Simulation summary

Experimentally, MoO2 (P42/mnm) has a formation enthalpy of -130 kcal/mol (tetragonal, TiO2 type, 298 K). We ran DFT-PBEsol on rutile MoO2 and found that its formation energy per atom is -1.8 eV atom⁻¹.
When K4CdP2 (R-3m) is calculated with PBEsol+D3 (remark: doubtful: it includes the strain energy of another functional's geometry), the formation energy per atom is -0.3 eV atom⁻¹.